Relaxed structures from a DFT study of an O vacancy near the interface of amorphous Al2O3 on monolayer MoS2

They can include metastable forms and reference structures, such as a clean host or a free molecule. Learned potentials proposed many of the starting structures, and made any amorphous part.

A periodic cell (Al60H8Mo16O93S32, charge +2), relaxed in r2SCAN+rVV10:
209
Lattice="12.6898 0 0 0 10.9897 0 0 0 19.6064" pbc="T T T"
S 3.551 1.76 1.489
S 6.712 1.76 1.474
S 9.886 1.757 1.476
S 1.95 4.511 1.496
S 5.128 4.511 1.478
S 8.296 4.511 1.463
S 11.481 4.512 1.467
S 0.377 7.263 1.47
S 3.554 7.252 1.486
S 6.709 7.256 1.485
S 9.878 7.264 1.47
S 1.979 9.997 1.515
S 5.132 9.998 1.497
S 8.295 9.997 1.478
S 11.448 10.001 1.496
S 0.345 1.766 1.557
Mo 5.136 0.845 3.045
Mo 8.295 0.842 3.029
Mo 3.547 3.594 3.043
Mo 6.718 3.593 3.033
Mo 9.887 3.606 3.022
Mo 1.96 6.348 3.04
Mo 5.132 6.333 3.049
Mo 8.299 6.335 3.028
Mo 11.475 6.346 3.018
Mo 0.355 9.084 3.039
Mo 6.72 9.085 3.048
Mo 9.879 9.089 3.045
Mo 11.459 0.835 3.057
Mo 1.966 0.852 3.053
Mo 0.362 3.613 3.065
Mo 3.559 9.073 3.056
S 0.366 1.767 4.614
S 3.557 1.762 4.595
S 6.723 1.765 4.596
S 9.876 1.778 4.576
S 1.96 4.523 4.606
S 5.136 4.498 4.599
S 8.307 4.507 4.588
S 11.457 4.54 4.581
S 3.546 7.245 4.612
S 6.723 7.249 4.603
S 0.364 7.254 4.592
S 9.89 7.251 4.582
S 1.949 9.988 4.575
S 5.139 10.004 4.611
S 8.3 10.008 4.605
S 11.465 9.996 4.608
H 2.092 10.629 6.588
H 8.492 7.194 6.681
H 9.022 1.386 6.863
H 3.257 2.41 7.16
O 11.591 3.398 7.275
O 2.35 0.036 7.439
O 2.345 2.698 7.403
O 6.818 4.799 7.614
O 8.622 7.1 7.638
O 9.494 1.445 7.698
O 11.642 6.455 7.725
O 10.871 9.072 7.716
O 12.464 0.597 7.821
O 5.034 2.255 7.755
O 3.926 4.974 7.843
Al 11.222 1.899 7.982
O 1.097 8.794 8.017
Al 5.447 3.898 8.119
O 1.143 5.394 8.136
Al 1.377 1.393 8.218
Al 12.078 4.758 8.177
Al 10.307 7.545 8.226
Al 12.274 9.838 8.279
Al 2.406 4.205 8.385
Al 0.545 7.1 8.354
Al 7.297 6.193 8.477
O 5.726 7.264 8.562
Al 5.425 0.834 8.667
O 4.583 10.115 8.702
Al 2.638 9.933 8.846
O 7.107 0.809 9.143
Al 4.53 6.08 9.079
O 0.639 2.695 9.263
Al 8.82 1.313 9.371
Al 5.603 8.799 9.428
O 10.765 1.876 9.732
O 2.36 0.755 9.761
O 5.396 4.689 9.866
O 11.61 4.657 9.89
O 10.143 7.178 9.912
O 2.906 3.707 10.046
O 0.17 7.209 10.065
O 12.28 9.935 10.076
O 9.512 10.851 10.135
O 7.719 6.113 10.177
O 4.992 1.292 10.346
O 2.335 9.067 10.34
O 7.036 9.184 10.304
O 3.458 6.347 10.448
O 8.153 2.42 10.655
Al 1.734 2.531 10.655
Al 11.822 3.023 10.707
Al 11.207 0.188 10.821
Al 11.482 6.241 10.791
O 4.813 8.509 10.977
Al 0.566 8.684 11.016
Al 3.577 0.67 11.096
Al 6.607 1.536 11.064
Al 8.381 9.97 11.086
Al 3.92 4.705 11.179
Al 8.915 7.054 11.299
O 12.564 1.211 11.391
Al 6.784 5.433 11.547
Al 3.242 7.83 11.514
O 0.607 3.34 11.811
O 9.219 8.716 11.925
Al 5.859 9.632 11.921
O 7.12 0.017 11.967
O 2.713 1.857 12.105
Al 8.869 3.08 12.124
O 10.612 3.358 12.075
O 10.15 6.025 12.057
O 5.279 4.898 12.326
O 12.504 5.69 12.326
O 1.656 7.946 12.339
O 4.177 10.549 12.325
O 11.964 8.357 12.357
O 10.602 10.802 12.519
O 6.025 2.206 12.647
O 7.671 4.249 12.594
O 2.801 4.525 12.622
O 7.631 6.688 12.567
Al 0.687 1.645 12.911
Al 10.908 4.83 13.119
Al 10.551 9.108 13.146
Al 0.975 4.482 13.151
Al 0.359 7.151 13.244
O 3.973 7.203 13.203
O 8.793 1.762 13.273
O 6.317 8.871 13.387
O 1.465 0.102 13.648
Al 3.181 2.791 13.72
Al 6.05 3.847 13.732
Al 10.313 1.02 13.753
Al 7.108 1.294 13.831
Al 3.229 10.818 13.799
Al 3.36 5.701 13.976
Al 8.072 5.739 14.005
O 11.992 1.54 14.101
O 1.453 2.882 14.137
O 1.496 5.882 14.248
O 9.559 4.713 14.294
Al 4.936 8.221 14.282
O 12.141 4.317 14.356
O 4.262 3.973 14.53
O 3.774 1.303 14.605
O 9.431 8.701 14.561
O 12.009 7.143 14.748
O 6.55 5.291 14.765
O 6.823 2.673 14.91
Al 7.497 9.114 14.924
O 3.7 9.481 14.85
O 11.72 9.752 14.867
O 6.934 10.896 14.9
Al 0.316 10.925 15.016
O 9.769 0.437 15.276
Al 12.52 2.812 15.446
O 8.446 6.601 15.636
Al 12.686 5.63 15.737
O 3.753 6.113 15.69
O 6.009 8.259 15.655
Al 10.115 7.151 15.795
Al 9.834 4.346 16.047
Al 12.535 8.395 16.029
O 1.205 9.591 16.046
Al 10.012 9.823 16.119
O 0.519 1.259 16.223
O 10.762 2.826 16.26
Al 4.105 1.442 16.373
Al 4.25 4.485 16.414
O 10.939 5.662 16.429
Al 2.921 9.544 16.447
O 0.61 4.1 16.545
Al 7.045 5.551 16.566
O 8.24 9.648 16.559
Al 9.828 1.407 16.75
Al 6.961 2.81 16.681
O 3.294 2.954 16.729
O 0.94 6.99 16.688
Al 7.054 0.044 16.764
O 8.273 4.176 16.82
O 10.901 8.378 16.809
O 5.725 1.343 16.949
O 5.819 4.157 17.033
Al 2.666 6.692 17.005
O 3.031 0.196 17.142
O 8.139 1.485 17.202
Al 5.573 8.104 17.336
O 3.627 8.197 17.356
O 10.56 0.014 17.547
Al 1.39 0.767 17.649
Al 1.963 3.749 17.575
O 6.345 6.659 17.742
O 2.932 5.173 17.838
O 5.944 9.823 17.818
H 11.357 10.846 18.092
H 5.412 10.27 18.487
O 0.366 10.715 18.55
O 1.546 2.326 18.559
H 0.647 10.094 19.225
H 0.98 2.326 19.36

A periodic cell (Al60H8Mo16O93S32, charge +2), relaxed in HSE06+D3(BJ):
209
Lattice="12.6898 0 0 0 10.9897 0 0 0 19.6064" pbc="T T T"
S 0.567 1.714 1.637
S 3.757 1.707 1.569
S 6.927 1.71 1.565
S 10.102 1.705 1.568
S 2.162 4.461 1.573
S 5.339 4.459 1.561
S 8.509 4.458 1.552
S 11.693 4.462 1.554
S 0.588 7.219 1.557
S 3.76 7.207 1.567
S 6.92 7.206 1.566
S 10.088 7.216 1.555
S 11.662 9.943 1.598
S 2.173 9.95 1.583
S 5.337 9.953 1.578
S 8.509 9.951 1.566
Mo 2.179 0.791 3.117
Mo 5.345 0.797 3.109
Mo 8.511 0.793 3.102
Mo 11.676 0.783 3.124
Mo 3.755 3.542 3.101
Mo 6.929 3.544 3.101
Mo 0.578 3.562 3.126
Mo 10.101 3.554 3.091
Mo 2.17 6.296 3.1
Mo 5.338 6.284 3.107
Mo 8.512 6.285 3.093
Mo 11.685 6.299 3.082
Mo 0.578 9.036 3.116
Mo 3.755 9.031 3.115
Mo 6.928 9.038 3.106
Mo 10.087 9.035 3.116
S 3.762 1.711 4.637
S 6.932 1.715 4.643
S 10.101 1.725 4.625
S 2.174 4.474 4.642
S 5.338 4.45 4.634
S 8.518 4.458 4.635
S 11.673 4.494 4.621
S 0.577 7.198 4.635
S 3.753 7.2 4.648
S 6.928 7.203 4.634
S 10.1 7.198 4.628
S 5.343 9.954 4.648
S 0.586 1.712 4.652
S 2.168 9.947 4.652
S 11.678 9.939 4.655
S 8.506 9.955 4.652
H 8.334 7.293 6.648
H 8.792 1.351 6.863
H 3.201 2.338 7.156
O 11.817 3.229 7.262
O 2.298 2.636 7.398
O 6.754 4.868 7.518
O 12.271 0.515 7.604
O 9.342 1.539 7.622
O 8.518 7.111 7.577
O 5.085 2.313 7.669
O 11.504 6.334 7.661
O 0.718 8.666 7.684
O 10.607 9.057 7.698
H 1.709 10.051 7.66
Al 11.079 1.813 7.819
O 3.898 5.01 7.797
Al 1.094 1.406 8
O 1.075 5.334 8.032
O 2.098 10.894 8.034
Al 5.422 3.959 8.076
Al 12.044 4.686 8.119
Al 0.413 7.043 8.21
Al 10.199 7.479 8.162
Al 12.087 9.752 8.157
Al 2.396 4.217 8.31
Al 7.218 6.227 8.427
O 5.685 7.363 8.553
Al 5.545 0.987 8.67
O 4.719 10.338 8.836
Al 4.495 6.149 9.015
O 7.211 0.8 9.158
Al 8.915 1.297 9.37
O 0.723 2.381 9.409
Al 5.6 8.882 9.457
Al 2.987 10.431 9.53
O 10.748 1.808 9.586
O 11.648 4.517 9.832
O 5.404 4.806 9.81
O 10.089 7.081 9.842
O 0.1 7.135 9.949
O 2.867 3.817 9.984
O 12.214 9.903 9.966
O 7.689 6.063 10.091
O 9.493 10.771 10.094
O 5.237 1.687 10.254
O 2.224 9.061 10.267
O 2.839 0.907 10.45
O 3.453 6.457 10.369
O 7.012 9.154 10.4
Al 11.881 2.845 10.639
O 8.309 2.405 10.677
Al 1.984 2.473 10.703
Al 11.426 6.135 10.683
Al 11.136 0.062 10.803
Al 0.49 8.626 10.88
Al 6.821 1.515 10.977
O 4.687 8.711 10.964
Al 8.42 9.906 11.134
Al 3.761 4.834 11.175
Al 8.858 6.97 11.226
Al 6.67 5.342 11.39
O 12.327 1.146 11.472
Al 3.151 7.884 11.453
Al 4.288 1.343 11.65
O 0.676 3.197 11.799
O 10.072 5.896 11.939
O 9.2 8.593 11.927
Al 5.868 9.668 11.941
O 7.19 0.017 11.976
O 10.635 3.28 12.043
Al 8.884 3.118 12.189
O 12.423 5.635 12.248
O 11.873 8.322 12.228
O 3.084 2.377 12.336
O 5.166 4.858 12.251
O 1.553 7.912 12.256
O 7.535 6.594 12.441
O 7.499 4.143 12.496
O 2.572 4.951 12.483
O 4.373 10.75 12.465
O 10.392 10.741 12.488
O 5.875 2.039 12.559
Al 0.516 1.69 12.896
Al 10.862 4.779 13.033
Al 0.923 4.502 13.077
Al 0.233 7.139 13.138
O 3.895 7.309 13.147
Al 10.532 9.071 13.152
O 8.718 1.798 13.345
O 6.301 8.846 13.383
O 1.468 0.247 13.588
Al 10.223 0.967 13.729
Al 5.896 3.907 13.666
Al 7.014 1.291 13.801
Al 3.211 10.861 13.787
Al 7.972 5.716 13.899
Al 3.165 5.856 13.909
O 11.892 1.514 14.106
Al 3.057 2.761 14.059
O 9.436 4.629 14.148
O 1.325 2.937 14.167
O 12.035 4.315 14.306
O 1.307 5.927 14.268
Al 4.859 8.27 14.254
O 4.096 4.103 14.479
O 11.831 7.156 14.635
O 9.352 8.755 14.573
O 11.792 9.707 14.623
O 6.45 5.316 14.682
O 3.71 1.268 14.753
O 6.6 2.681 14.821
O 3.594 9.501 14.833
Al 7.407 9.133 14.908
O 6.852 10.917 14.893
Al 0.27 10.969 14.94
O 9.772 0.381 15.285
Al 12.408 2.843 15.423
O 8.392 6.587 15.495
Al 12.578 5.659 15.64
O 3.634 6.231 15.613
O 5.905 8.318 15.637
Al 10.054 7.19 15.661
Al 9.721 4.366 15.928
Al 12.454 8.447 15.884
O 1.115 9.67 16.032
O 0.425 1.285 16.194
O 10.65 2.848 16.207
Al 9.827 9.824 16.202
Al 4.13 4.588 16.34
O 10.821 5.681 16.318
Al 2.827 9.597 16.437
Al 4.013 1.458 16.497
O 0.479 4.142 16.514
Al 6.946 5.576 16.467
Al 6.842 2.847 16.589
O 3.181 3.006 16.627
O 0.811 7.057 16.589
O 8.094 9.656 16.577
Al 6.936 0.076 16.747
Al 9.744 1.426 16.709
O 8.154 4.193 16.698
O 10.841 8.431 16.704
O 5.697 4.199 16.934
Al 2.53 6.759 16.924
O 5.646 1.389 16.996
O 8.043 1.523 17.078
O 2.923 0.219 17.21
Al 5.459 8.124 17.303
O 3.508 8.231 17.335
Al 1.848 3.788 17.504
O 10.385 0.036 17.607
Al 1.259 0.788 17.638
O 6.26 6.681 17.649
O 2.818 5.22 17.721
O 5.813 9.84 17.799
H 11.208 10.889 18.112
O 1.47 2.372 18.51
H 5.397 10.227 18.574
O 0.232 10.789 18.575
H 0.493 10.168 19.251
H 1.041 2.364 19.385

A periodic cell (Al60H8Mo16O93S32, charge +2), relaxed in HSE06+D3(BJ):
209
Lattice="12.6898 0 0 0 10.9897 0 0 0 19.6064" pbc="T T T"
S 3.52 1.799 1.503
S 6.684 1.797 1.49
S 9.856 1.795 1.5
S 1.917 4.549 1.512
S 5.098 4.547 1.493
S 8.268 4.546 1.483
S 11.448 4.55 1.492
S 0.341 7.297 1.49
S 3.522 7.287 1.5
S 6.68 7.291 1.5
S 9.849 7.3 1.493
S 1.945 10.034 1.529
S 5.104 10.036 1.506
S 8.267 10.035 1.497
S 11.417 10.04 1.514
S 0.315 1.809 1.567
Mo 1.934 0.891 3.046
Mo 5.104 0.883 3.036
Mo 8.264 0.88 3.03
Mo 3.516 3.632 3.037
Mo 6.687 3.63 3.029
Mo 9.857 3.641 3.027
Mo 1.928 6.386 3.036
Mo 5.1 6.37 3.043
Mo 8.267 6.372 3.027
Mo 11.443 6.381 3.025
Mo 0.322 9.121 3.036
Mo 3.53 9.109 3.045
Mo 6.689 9.121 3.042
Mo 9.848 9.126 3.046
Mo 11.429 0.874 3.055
Mo 0.331 3.65 3.064
S 1.92 10.025 4.542
S 0.337 1.803 4.587
S 3.527 1.801 4.567
S 6.687 1.801 4.571
S 9.843 1.811 4.562
S 5.104 4.536 4.573
S 8.272 4.543 4.567
S 1.931 4.563 4.58
S 11.427 4.573 4.567
S 0.335 7.292 4.571
S 3.516 7.283 4.584
S 6.689 7.286 4.577
S 9.854 7.287 4.563
S 5.107 10.041 4.58
S 8.266 10.044 4.581
S 11.435 10.034 4.585
H 2.056 10.724 6.498
H 8.557 7.137 6.705
H 8.963 1.51 6.897
H 3.2 2.469 7.126
O 11.558 3.435 7.301
O 2.283 0.117 7.359
O 2.304 2.789 7.351
O 9.43 1.502 7.734
O 6.83 4.796 7.668
O 8.668 7.077 7.663
O 10.952 9.039 7.71
O 12.418 0.644 7.832
O 11.694 6.454 7.758
O 4.978 2.268 7.87
O 3.961 5.006 7.873
Al 11.169 1.944 8.011
O 1.177 8.839 8.108
Al 1.327 1.487 8.169
Al 5.454 3.899 8.164
Al 12.137 4.749 8.223
O 1.187 5.441 8.169
Al 10.355 7.533 8.247
Al 12.281 9.889 8.31
Al 2.437 4.242 8.401
Al 0.568 7.128 8.385
Al 7.331 6.191 8.513
O 5.765 7.271 8.607
O 4.519 10.064 8.597
Al 5.306 0.81 8.739
Al 2.593 9.997 8.737
Al 4.577 6.082 9.118
O 7.003 0.874 9.204
O 0.616 2.79 9.245
Al 8.742 1.341 9.401
Al 5.573 8.827 9.424
O 2.327 0.949 9.621
O 10.743 1.897 9.755
O 5.419 4.679 9.899
O 11.641 4.694 9.919
O 10.186 7.184 9.931
O 2.941 3.724 10.041
O 0.225 7.302 10.087
O 12.232 9.97 10.086
O 7.748 6.131 10.213
O 9.45 10.884 10.15
O 6.963 9.277 10.342
O 4.873 0.953 10.46
O 3.501 6.346 10.489
O 2.355 9.619 10.471
Al 1.792 2.502 10.601
O 8.094 2.424 10.681
Al 11.864 3.031 10.708
Al 11.163 0.232 10.816
Al 11.546 6.275 10.804
O 4.76 8.541 10.955
Al 0.591 8.803 11.042
Al 3.31 0.278 11.053
Al 6.513 1.494 11.056
Al 8.354 9.988 11.135
Al 3.974 4.671 11.18
Al 8.969 7.053 11.327
O 12.533 1.226 11.38
Al 6.831 5.446 11.591
Al 3.361 7.73 11.652
O 0.661 3.324 11.781
O 9.236 8.728 11.915
Al 5.804 9.689 11.931
O 7.117 0.045 12.041
O 2.635 1.692 12.073
Al 8.88 3.068 12.115
O 10.621 3.377 12.056
O 10.233 6.079 12.088
O 5.311 4.933 12.347
O 12.578 5.692 12.294
O 1.73 7.968 12.252
O 12.047 8.399 12.378
O 4.147 10.442 12.431
O 10.599 10.794 12.509
O 5.992 2.223 12.624
O 7.695 4.24 12.607
O 2.875 4.425 12.61
O 7.698 6.677 12.6
Al 0.744 1.614 12.867
Al 1.027 4.453 13.119
Al 10.951 4.828 13.099
Al 10.593 9.105 13.142
Al 0.448 7.141 13.202
O 8.822 1.756 13.259
O 4.02 7.16 13.258
O 6.32 8.858 13.352
O 1.458 0.045 13.657
Al 10.344 1.024 13.732
Al 3.213 2.724 13.669
Al 6.074 3.814 13.724
Al 7.123 1.256 13.767
Al 3.212 10.784 13.853
Al 3.441 5.606 13.986
Al 8.105 5.695 14.018
O 12.029 1.523 14.074
O 1.488 2.853 14.111
O 1.586 5.864 14.174
O 12.194 4.315 14.318
O 9.604 4.698 14.27
Al 4.957 8.252 14.289
O 4.291 3.91 14.523
O 9.467 8.648 14.54
O 3.771 1.27 14.617
O 12.107 7.131 14.706
O 6.579 5.246 14.765
O 6.845 2.623 14.871
Al 7.525 9.101 14.888
O 3.698 9.446 14.899
O 11.726 9.737 14.856
O 6.965 10.871 14.866
Al 0.311 10.92 15.01
O 9.799 0.417 15.242
Al 12.563 2.797 15.399
O 8.47 6.551 15.641
O 6.05 8.246 15.633
Al 0.031 5.618 15.697
O 3.787 6.035 15.698
Al 10.115 7.139 15.781
Al 9.868 4.331 16.015
Al 12.564 8.363 15.999
O 1.2 9.582 16.066
Al 10.053 9.806 16.081
O 0.539 1.251 16.205
O 10.791 2.809 16.218
Al 4.121 1.404 16.375
Al 4.284 4.427 16.42
O 10.974 5.655 16.377
O 0.645 4.086 16.501
Al 2.913 9.509 16.482
O 8.279 9.626 16.514
Al 6.992 2.764 16.636
Al 7.07 5.501 16.555
Al 7.085 0.014 16.722
Al 9.853 1.391 16.706
O 3.323 2.916 16.745
O 0.986 6.958 16.656
O 8.308 4.133 16.784
O 10.931 8.35 16.777
O 5.75 1.297 16.917
O 5.858 4.102 17.024
Al 2.701 6.641 16.991
O 3.034 0.169 17.155
O 8.166 1.451 17.165
Al 5.603 8.068 17.308
O 3.651 8.15 17.348
O 10.59 0 17.505
Al 1.393 0.757 17.636
Al 1.977 3.724 17.551
O 6.359 6.619 17.708
O 2.945 5.134 17.846
O 5.989 9.776 17.798
H 11.378 10.846 18.059
O 1.538 2.319 18.544
H 5.507 10.205 18.511
O 0.36 10.738 18.558
H 0.645 10.135 19.241
H 0.964 2.326 19.33

A periodic cell (Al60H8Mo16O93S32, charge +1, net moment 1 μB), relaxed in HSE06+D3(BJ):
209
Lattice="12.6898 0 0 0 10.9897 0 0 0 19.6064" pbc="T T T"
S 6.738 1.759 1.547
S 8.323 4.505 1.545
S 11.506 4.506 1.549
S 0.4 7.251 1.544
S 9.904 7.258 1.548
S 0.375 1.774 1.613
S 3.574 1.762 1.553
S 9.911 1.757 1.554
S 1.973 4.503 1.578
S 5.15 4.504 1.553
S 3.575 7.242 1.555
S 6.735 7.248 1.557
S 1.998 9.991 1.573
S 5.159 9.993 1.555
S 8.323 9.995 1.551
S 11.473 9.997 1.566
Mo 1.989 0.85 3.093
Mo 5.156 0.84 3.088
Mo 8.321 0.839 3.084
Mo 11.488 0.834 3.104
Mo 0.388 3.607 3.124
Mo 3.57 3.588 3.1
Mo 6.74 3.588 3.09
Mo 9.914 3.599 3.086
Mo 1.984 6.34 3.094
Mo 5.154 6.327 3.099
Mo 8.325 6.331 3.086
Mo 11.499 6.341 3.077
Mo 0.38 9.078 3.087
Mo 3.584 9.068 3.096
Mo 6.744 9.082 3.095
Mo 9.904 9.085 3.1
S 0.394 1.758 4.64
S 3.577 1.752 4.622
S 6.74 1.757 4.627
S 9.904 1.767 4.614
S 1.987 4.518 4.644
S 5.158 4.496 4.635
S 8.327 4.502 4.628
S 11.484 4.536 4.622
S 3.57 7.244 4.64
S 6.744 7.247 4.632
S 9.913 7.248 4.62
S 0.389 7.251 4.625
S 1.976 9.987 4.592
S 5.16 10.001 4.632
S 8.322 10.003 4.636
S 11.494 9.994 4.635
H 2.034 10.688 6.578
H 8.382 6.971 6.769
H 8.892 1.548 6.939
H 3.238 2.335 7.322
O 11.442 3.375 7.267
O 2.282 2.662 7.373
O 2.237 10.946 7.489
O 11.587 6.356 7.733
O 8.555 6.909 7.716
O 10.837 8.964 7.685
O 12.368 0.587 7.829
O 9.374 1.458 7.76
O 4.756 2.067 7.784
Al 11.122 1.888 8.023
O 6.699 4.591 8.012
O 3.944 4.846 8.047
O 1.022 8.706 7.954
O 1.114 5.358 8.079
Al 1.304 1.385 8.244
Al 12.068 4.651 8.208
Al 10.257 7.448 8.225
Al 0.476 7.028 8.304
Al 12.19 9.815 8.264
Al 5.329 3.619 8.4
Al 2.318 4.124 8.413
Al 2.627 9.532 8.546
O 4.536 9.914 8.452
Al 7.197 6.084 8.633
O 5.712 7.181 8.585
Al 5.216 0.657 8.703
Al 4.1 6.432 8.767
O 6.878 1.084 9.134
O 0.522 2.8 9.212
Al 8.628 1.387 9.418
Al 5.548 8.75 9.4
O 2.288 1.102 9.701
O 10.715 1.885 9.767
O 11.579 4.668 9.909
O 10.119 7.144 9.922
O 0.167 7.258 10.015
O 12.138 9.925 10.039
O 2.741 3.811 10.086
O 5.327 3.427 10.192
O 9.357 10.937 10.163
O 7.623 6.196 10.338
O 6.895 9.364 10.271
O 2.208 9.648 10.274
O 4.863 0.603 10.479
O 3.742 6.19 10.489
Al 1.713 2.517 10.622
O 8.063 2.543 10.654
Al 11.817 3.017 10.703
Al 11.114 0.228 10.781
Al 11.51 6.248 10.77
Al 6.256 1.935 10.864
O 4.664 8.581 10.905
Al 0.591 8.775 10.938
Al 3.159 0.206 10.976
Al 4.066 4.472 11.114
Al 8.246 10.059 11.153
O 12.515 1.208 11.36
Al 8.973 7.113 11.361
Al 3.448 7.557 11.644
O 0.596 3.311 11.81
Al 6.88 5.602 11.808
Al 5.652 9.949 11.778
O 9.213 8.795 11.877
O 7.066 0.166 12.013
O 2.599 1.69 12.098
Al 8.864 3.097 12.09
O 10.604 3.401 12.064
O 10.229 6.108 12.095
O 1.772 7.875 12.099
O 5.347 4.992 12.295
O 12.568 5.685 12.26
O 12.09 8.424 12.346
O 3.944 10.397 12.416
O 10.61 10.81 12.496
O 5.888 2.282 12.616
O 2.918 4.382 12.613
O 7.727 4.293 12.681
O 7.779 6.774 12.768
Al 0.715 1.615 12.86
Al 1.033 4.45 13.102
Al 10.966 4.85 13.095
Al 0.467 7.142 13.135
Al 10.609 9.123 13.103
O 8.814 1.78 13.219
O 6.228 9.004 13.185
O 4.028 7.135 13.31
Al 7.088 1.238 13.628
Al 3.211 2.71 13.611
O 1.387 0.051 13.664
Al 10.328 1.052 13.696
Al 6.103 3.804 13.695
Al 3.127 10.823 13.854
Al 3.419 5.589 14.002
O 12.009 1.55 14.075
O 1.489 2.864 14.115
Al 8.146 5.688 14.116
O 1.592 5.885 14.115
Al 4.932 8.392 14.168
O 12.21 4.336 14.313
O 9.656 4.732 14.309
O 4.349 3.877 14.472
O 9.466 8.63 14.49
O 3.721 1.288 14.639
O 12.105 7.13 14.659
O 6.871 2.599 14.822
O 6.582 5.231 14.801
Al 7.508 9.133 14.767
O 11.71 9.735 14.827
O 6.958 10.888 14.799
O 3.663 9.492 14.892
Al 0.259 10.948 15.017
O 9.803 0.423 15.206
Al 12.6 2.82 15.388
O 6.044 8.238 15.495
Al 0.053 5.632 15.677
O 8.501 6.526 15.718
O 3.666 5.859 15.791
Al 10.144 7.125 15.765
Al 9.92 4.333 16.044
Al 12.559 8.369 15.954
Al 10.034 9.795 16.024
O 1.166 9.617 16.079
O 0.526 1.267 16.21
O 10.819 2.807 16.235
Al 4.435 4.324 16.244
Al 4.093 1.422 16.388
O 11.018 5.664 16.398
O 8.257 9.617 16.43
O 0.689 4.104 16.474
Al 2.883 9.513 16.47
Al 7.077 0.01 16.64
Al 7.033 2.737 16.584
Al 7.11 5.487 16.59
O 0.982 6.995 16.599
Al 9.864 1.384 16.675
O 10.929 8.357 16.745
O 3.371 2.997 16.795
O 8.348 4.109 16.783
O 5.743 1.298 16.869
O 5.92 4.073 17.042
O 8.172 1.424 17.13
Al 2.655 6.605 17.084
O 3.016 0.181 17.168
Al 5.587 8.065 17.182
O 3.647 8.134 17.285
O 10.583 10.972 17.468
Al 1.373 0.778 17.644
Al 1.992 3.808 17.599
O 6.338 6.637 17.656
O 5.966 9.768 17.692
H 11.357 10.823 18.038
O 2.655 5.274 18.169
H 5.463 10.199 18.387
O 1.545 2.344 18.534
O 0.356 10.779 18.605
H 0.651 10.13 19.239
H 1.012 2.35 19.345
